Within r2SCAN, N_C (site 4 of 8) in TiSi7C8 [No. 156] (4.17% N substitution) (remark: doubtful) is found to have a net spin moment of the cell of 0.999 μB and a largest spin moment on one atom of 0.205 μB. Within r2SCAN, Al_Li in ilmenite-type lithium niobate [No. 148] (1/8 substitution) is found to have a net spin moment of the cell of 2 μB and a largest spin moment on one atom of 0.173 μB. Be_Se (site 2 of 2) in ε-indium monoselenide [No. 187] (1/16 substitution) was studied in rVV10 (remark: doubtful), where its net spin moment of the cell equals 0.218 μB and its largest spin moment on one atom equals 0.053 μB. Rh substituting for Ge in GeS2 [I-42d] (1 in 10) was studied in LDA, where its net spin moment of the cell equals 0.999 μB and its largest spin moment on one atom equals 0.384 μB.